DFT results

| Formula | Space group | Case | Method | Remark | Result |
|---|---|---|---|---|---|
| Hf–O bond cleavage in Hf(OH)3-OHf(OH)3 (a cluster model of HfO2) by F⁻ in aqueous solution | - | 6 further explicit waters, etchant at 1 mol/L, a path on which the metal first binds the new group | r²SCAN-D4/SMD//B3LYP-D4 | this method missed its lab check; includes the metal's uptake of water; the metal may hold too few waters; forms with a further bridge, which can be much lower, were left out | Gibbs energy of the reactant complex relative to the separated reactants (25 °C) -115.9 kJ/mol; Gibbs energy of the first transition state relative to the separated reactants (Hf-F forms, 25 °C) -86.7 kJ/mol; Gibbs energy of the intermediate relative to the separated reactants (with the bond whole and a new group other than water on the metal, 25 °C) -140.5 kJ/mol; Gibbs energy of the second transition state relative to the separated reactants (Hf-O breaks, 25 °C) -97.5 kJ/mol; Gibbs energy of the product complex relative to the separated reactants (25 °C) -132.3 kJ/mol |
| B_C–H complex near the interface between SiO2 and the polar faces of 4H-SiC | - | 3.8 Å into the 4H-SiC from interface 1, the Si face, (0001), of 4H-SiC against SiO2 | HSE06 | one site in one model | net spin moment (charge state 0) 0.00 μB |
| S on O's site near the interface of amorphous HfO2 on monolayer MoS2 | - | 1.4 Å into the amorphous HfO2 from interface 2, at a site bonded to 3 Hf | HSE06+D3(BJ) | one site in one model | net spin moment (charge state +5) 1 μB; length of the S atom's shortest bond, to O (charge state +5) 1.495 Å; intrinsic atomic orbital (IAO) charge of the S atom (charge state +5) 1.20 e; largest Hirshfeld spin of one atom, on S (charge state +5) 0.38 μB |
| amorphous In-Ga-Zn-O (In:Ga:Zn = 5:1:6) | - | O atom (bonded to 1 In, 1 Ga and 2 Zn; 3.32 Å from the defect) at an O vacancy holding one H (charge +1; as H on metal; the missing O was bonded to 4 Zn; nearest metals Zn at 1.9 Å, Zn at 1.9 Å, Zn at 1.9 Å, Zn at 2.2 Å and Ga at 3.4 Å) | r2SCAN | such values missed their lab check; a learned potential made the glass | quadrupole coupling C_Q of ¹⁷O 2.33 MHz; field-gradient asymmetry η 0.42 |
| Al3 As4 In1 | P-43m | substitutional gold on the indium site, an ordered alloy | HSE06 | spin-orbit coupling matters here, and is left out; less sure for a partly filled d or f shell | transition level above valence band (-1/-2) 1.11 eV; transition level below conduction band (-1/-2) 1.04 eV |
| the reactant complex of the gas-phase ligand exchange ZrHCl3 + BH3 → ZrH2Cl2 + BH2Cl | - | singlet | PBE0-D3(BJ)//ωB97X-D3(BJ) | not checked against measurements | enthalpy at 298 K relative to the separated reactants -228.0 kJ/mol |
| HZO (HfZrO4) | Pc | complex of substitutional carbon on the oxygen site and substitutional scandium on the hafnium site, polar orthorhombic phase, Hf and Zr in alternate (001) planes, charge 0, spin 1/2, on the O site with 2 Hf and 1 Zr at a mean 2.11 Å, about C1 symmetry, nucleus: O with 2 Hf at 2.10 to 2.22 Å and 2 Zr at 2.12 to 2.34 Å, 4.64 Å from the atom with the most spin | r²SCAN on HSE06 geometries | this charge is never the stable one; in a test radical the isotropic part was over 25% off the all-electron value | isotropic ¹⁷O hyperfine coupling a -7.05 MHz; axial ¹⁷O hyperfine coupling b (A∥ = a + 2b) -1.52 MHz |
| glassy La2Hf2O7 | - | reaction La-O + H2O → La-OH + H-O of one molecule with one La-O bond, lowest found in a search over such bonds | r²SCAN on r²SCAN+rVV10 geometries | barely checked against measurements; a learned potential made the glass; probably about 0.2 eV too low, to judge by coupled cluster on molecules; the search is unsure in glasses with a metal; the attacked bond doesn't fully break; the energy may include a settling of the glass | transition-state energy (relative to the free gas and the empty glass) -0.70 eV |
| As vacancy near where Al2O3 meets the cation-terminated (001) face of In0.5Ga0.5As | - | 2.0 Å into the In0.5Ga0.5As from interface 1, the upper cation-terminated (001) face of In0.5Ga0.5As against Al2O3, at a site bonded to 2 Ga + 2 In | HISS | one site in one model; a metastable level in HSE06; includes a wider rearrangement of the stack; the same calculation in HSE06 missed its lab check | transition level above valence band of In0.5Ga0.5As (0/-1) 0.74 eV |
| alpha-alumina | - | complex of substitutional germanium on the aluminum site and a native oxygen interstitial, charge 0, spin 1/2, about C1 symmetry, nucleus: O with 3 Al at 1.83 to 2.03 Å and 1 Ge at 1.88 Å, 3.89 Å from the atom with the most spin | r²SCAN on HSE06 geometries | this charge is never the stable one; the sign means little, as η is near 1 | quadrupole coupling eQVzz/h of ¹⁷O -3.58 MHz |
| rock-salt MgO with 1 Zr for Mg and 2 Li for Mg in 16 formula units | - | lowest arrangement found, stress-free, space group Cm | r²SCAN+rVV10 | not checked against measurements | mean bond length of Mg 2.096 Å; shortest bond of Mg 2.008 Å; effective coordination number of Mg 5.9; largest displacement of Mg from its ideal site 0.12 Å; mean bond length of Li 2.151 Å; shortest bond of Li 2.033 Å |
| bare Co(0001) | - | surface Co atom (bonded to 9 Co, and to Co of the adsorbate; 0.1 Å below the adsorbate-free surface's top heavy atom; one of 2 alike) beside intact adsorbed CoCp2, coverage 1.19 per nm² | r²SCAN ΔSCF on r²SCAN+rVV10 geometries | its lab check passed, but had no case like this; partly dissociated, with a bond stretched by over 18%; at best metastable, as a reacted form is lower; about the mean of a spin-split line | core-level Co 2p3/2 binding-energy shift (relative to the substrate's own line) 0.09 eV; initial-state part of the Co 2p3/2 shift (relative to the substrate's own line) 0.07 eV; final-state (screening) part of the Co 2p3/2 shift (relative to the substrate's own line) 0.02 eV |
| rutile titanium dioxide | P42/mnm | titanium vacancy, net spin 1 μB at charge -3 and 0 μB at charge -4 | HISS | one charge is never the lowest (negative U); depends on the cell's size; the host also self-traps holes; from an extrapolated curve; such barriers missed their lab check, and real ones can be far lower | classical capture barrier from the configuration-coordinate curves (hole capture at charge -4) 0.11 eV; Marcus capture barrier (hole capture at charge -4) 0.10 eV |
| Se-site-doped 2H-WSe2 (P63/mmc) with an atomic ratio Te/(Se + Te) of 1% (3.2×10²⁰ cm⁻³) | - | bulk layered crystal, periodic array of neutral dopants, at the undoped r2SCAN+rVV10 lattice, no spin-orbit coupling | LAK on r²SCAN+rVV10 geometries | not checked against measurements | number of free carriers per dopant in the host's bands 0.00 |
| a-SiO2 functionalized with OH at 4.1 groups/nm² | - | Ge atom (in GeI2; bonded to 2 I, and to 2 O of the surface) of the adsorbed product of the step O-H* + O-GeI3* → (O)2GeI2* + HI (earlier: GeI4 binds at O-H and loses I as HI), coverage 0.69 per nm² | r²SCAN+rVV10 | one small patch, and a learned potential made the glass; the surface is metastable, as it has a lower form; the product may have lower forms | shortest bond length Ge-I 2.48 Å; longest bond length Ge-I 2.49 Å; shortest bond length Ge-O (to the surface) 1.76 Å; longest bond length Ge-O (to the surface) 1.79 Å; height above the adsorbate-free surface's top heavy atom 0.7 Å |
| Si–O bond cleavage in Si(OSiH3)(OH)2-OSiH3 (a cluster model of SiO2) by H3PO4 in aqueous solution | - | 1 further explicit water, etchant at 1 mol/L, a second alternative to the lowest path found, associative path | LC-ωPBE-D3(BJ)/SMD//B3LYP-D4 | this method missed its lab check; a structure keeps a stray imaginary mode | Gibbs energy barrier at 25 °C (largest rise from the reactants or any minimum reached first) 79.5 kJ/mol |
| clean (0001) surface of ruthenium | - | band of the antisymmetric stretch of H bonded to B and Ru (the higher in wavenumber of 2 such; one mode per cell) at the reacting site after the step BH3 → BH2* + H*, 1.0 nm² cell | r²SCAN+rVV10 | such values missed their lab check in r2SCAN+rVV10; the product may have lower forms | harmonic wavenumber 1157 cm-1; harmonic wavenumber with D in place of H 836 cm-1 |
| interstitial H defect near the a-SiO2/β-Ga2O3 interface with (010) orientation | - | 3.4 Å into the amorphous SiO2 from interface 1, bonded to 1 O at charge +1, bonded to 1 Si at charge -1, Fermi level at the VBM of β-Ga2O3, against H2 molecules | HSE06 | one site in one model; not checked against measurements | formation energy (charge 0) 2.27 eV |
| m-zirconia | - | complex of substitutional scandium on the zirconium site and substitutional tantalum on the zirconium site, charge +1, spin 1/2, about C1 symmetry, nucleus: Sc with 7 O at 2.06 to 2.27 Å, part of the defect, 2.14 Å from the atom with the most spin | r²SCAN on HSE06 geometries | not checked against measurements | quadrupole coupling eQVzz/h of ⁴⁵Sc -6.06 MHz |
| surface reaction CH3OH_ads → CH2OH_ads + H_ads on Mo(110) with 5.3 × 10¹⁴ cm⁻² of preadsorbed Cl | - | 1.12 nm² cell | harmonic transition-state theory on rev-vdW-DF2 | this method missed its lab check on clean surfaces' barriers; the barrier may be too high, as the path starts above the reactants' lowest state | log10 of the forward rate constant in s⁻¹ (200 °C) 4.1; log10 of the forward rate constant in s⁻¹ (300 °C) 5.6; log10 of the forward rate constant in s⁻¹ (400 °C) 6.7 |
| InSb (space group F-43m) doped with 4.5×10²⁰ cm⁻³ Sn occupying 3.12% of the Sb sublattice | - | periodic array of neutral dopants, at the undoped r2SCAN+rVV10 lattice, no spin-orbit coupling | r2SCAN | not checked against measurements | Fermi level below the valence band edge 0.191 eV; Fermi level below the conduction band edge 0.273 eV |
| aqueous cleavage of the Si-O bond of Si(OH)3-OAs(OH)2 (a cluster model of arsenic-doped oxide) by HF with H3PO4 | - | 3 further explicit waters, etchant at 1 mol/L, its parts already together, associative path | PBE0-D3(BJ)/SMD//B3LYP-D4 | this method missed its lab check; the change with temperature is unreliable | log10 of the Eyring rate per bond in s⁻¹ (80 °C, 1 mol/L of preassociated etchant) 4.0; log10 of the Eyring rate per bond in s⁻¹ (160 °C, 1 mol/L of preassociated etchant) 3.4 |
| bare RuAl(110) surface | - | ordered monolayer of the sulfonic acid C18H38O3S (R-SO3H → RSO3* + ½ H2, R = octadecyl), 3.99 molecules per nm², 1 per cell | optB88-vdW on rev-vdW-DF2 geometries | not checked against measurements; r2SCAN+rVV10's magnetism here may be an artefact; noisy by about 0.05 eV | work function of the uncoated surface 4.92 eV |
| polar Pca2_1 HfO2(001) slab between the (110) faces of two tungsten electrodes shorted together | - | 8 cation planes thick, bcc W strained to fit the film, abrupt single-domain model, polarization counted from cubic fluorite, with 1/2 O added for each outermost cation at its top interface, at the top electrode | PBEsol on r²SCAN+rVV10 geometries | the same calculation in r2SCAN+rVV10 missed its lab check; includes any change in the interface's bonding | change in the electron barrier on polarization switching (pointing away from the electrode minus toward it) -0.14 eV |
| cleavage of Si3H8* into SiH3SiHSiH3* and H* on the (111) face of Ni/Si-terminated NiSi predosed with 1.9 acac per square nanometre | - | 1.54 nm² cell, acac: acetylacetonate | harmonic transition-state theory on rev-vdW-DF2 | this method missed its lab check on clean surfaces' barriers; an adsorbed state may be short-lived | log10 of the forward rate constant in s⁻¹ (200 °C) 12.7; log10 of the forward rate constant in s⁻¹ (300 °C) 12.7; log10 of the forward rate constant in s⁻¹ (400 °C) 12.6 |
| WOF4(ads) → WF4(ads) + O(ads) on WSi2(112) (tetragonal, Si termination, H precoverage 7.2 nm⁻²) | - | 1.24 nm² cell | harmonic transition-state theory on rev-vdW-DF2 | this method missed its lab check on clean surfaces' barriers; DFT didn't follow the whole path; may be too fast, as any rise to the separated fragments isn't counted | log10 of the forward rate constant in s⁻¹ (200 °C) -1.0; log10 of the forward rate constant in s⁻¹ (300 °C) 1.2; log10 of the forward rate constant in s⁻¹ (400 °C) 2.7; log10 of the reaction probability per collision from the gas (300 °C, if the layer doesn't block it) -11.3 |
| amorphous Ga-Zn oxide (Ga:Zn = 1:2) | - | O atom (bonded to 4 Zn; 3.41 Å from the defect) at an O vacancy (charge 0; the missing O was bonded to 1 Ga and 3 Zn; nearest metals Zn at 1.4 Å, Ga at 1.7 Å, Zn at 1.9 Å, Zn at 2.4 Å and Zn at 3.4 Å) | r2SCAN | not checked against measurements; a learned potential made the glass; with the core hole its sign may differ | initial-state O 1s binding-energy shift (relative to its element's mean in the defect-free film) 0.01 eV; initial-state O 1s binding-energy shift (relative to the same atom without the defect) 0.10 eV |
| Al7 N8 Sc1 | Cm | substitutional cadmium on the scandium site, an ordered alloy, with the pure elements as reservoirs | rev-vdW-DF2 with HSE06 band edges | not checked against measurements | formation energy with Fermi level in mid gap 4.94 eV; most stable charge with Fermi level in mid gap -1 e |
| Ga-Zn-O in the amorphous phase (Ga:Zn at. ratio 2:1) | - | O atom (bonded to 2 Ga and 1 Zn; 2.87 Å from the defect) at an O vacancy holding one H (charge -1; as H on metal; the missing O was bonded to 3 Ga; nearest metals Ga at 1.5 Å, Ga at 2.0 Å, Zn at 2.7 Å, Ga at 2.8 Å and Zn at 3.4 Å) | HSE06 on r²SCAN geometries | such values missed their lab check; a learned potential made the glass; metals trap two of the electrons | quadrupole coupling C_Q of ¹⁷O 5.34 MHz |
| cyclo[C(O)CH2CH2CHCHCH2CH2CH](ads) + O(ads) → cyclo[C(O)CH2CH2CCHCH2CH2CH](ads) + OH(ads) on Pt(111) | - | - | r²SCAN+rVV10//rev-vdW-DF2 | not checked against measurements | reaction energy (each species adsorbed separately) 0.01 eV |
| Si diffusion within the Σ5 symmetric tilt grain boundary with (310) boundary plane and [001] tilt axis in fcc Rh | - | - | PBEsol | the same calculation in r2SCAN missed its lab check | segregation energy from its most stable site in bulk Rh (negative if bound) -0.70 eV |
| WC | P-6m2 | B migration by the interstitial mechanism, on the way B takes a site of C and pushes that atom out, in the fastest direction, within the (001) plane, under 1 bar each of B2H6 and H2, as if the solution stayed dilute and no compound formed | r²SCAN+rVV10 + harmonic transition-state theory on rescaled r²SCAN geometries and vibrations | not checked against measurements; a lower path may have been missed; beyond the dilute limit, so only a formal value | log10 of the permeability in atoms/(m s) (400 °C) -11.4; log10 of the permeability in atoms/(m s) (800 °C) 3.3 |